* Zr₂Ni₆Cu(111̄) surface [#12], no spin: r2SCAN meta-GGA surface energy γ 2.3 J m⁻²
* NbAu2 [P6/mmm], (0001) surface: r2SCAN meta-GGA surface energy γ 1.6 J m⁻²
* WCr₂(105) surface [#139], no spin: r2SCAN meta-GGA surface energy γ 3.7 J m⁻²
* ZrZnGe₂(113) surface [#129]: r2SCAN meta-GGA surface energy γ 1.2 J m⁻²
* Pt₇Cu(211) surface [#225]: r2SCAN meta-GGA surface energy γ 2.0 J m⁻²
* CuPSe(100) surface [#62]: DFT (PBEsol) surface energy γ 0.4 J m⁻²
* La₁₇Sn₆ReO₃₆(110) surface [#1]: r2SCAN meta-GGA (remark: perhaps lowered by a distortion) surface energy γ 0.6 J m⁻²
* barium metatantalate(010) surface [#26]: r2SCAN meta-GGA surface energy γ 0.9 J m⁻²
* Ti₄SiN₂(101̄1) surface [#194]: r2SCAN meta-GGA surface energy γ 2.0 J m⁻²
* Ca₂Pt₈P(160) surface [#38]: r2SCAN meta-GGA surface energy γ 1.5 J m⁻²
* AuGaTe(100) surface [#14]: r2SCAN meta-GGA surface energy γ 0.4 J m⁻²
* FeCuAl [P4/nmm], (102) surface: r2SCAN meta-GGA surface energy γ 1.9 J m⁻²